| Compound | Symmetry | Functional | Remark | Result |
|---|---|---|---|---|
| B₄Al₂N₃P₃ | C222, orthorhombic | MACE-MPA-0 (machine-learned potential) | doubtful: it relaxed to a cell whose proportions differ from the given one's by over 8%; without LO-TO splitting | highest zone-center phonon frequency 573 cm⁻¹ |
| Mo₂WAl₉ | Fmmm, orthorhombic | GGA-PBEsol | - | formation energy -0.21 eV per atom |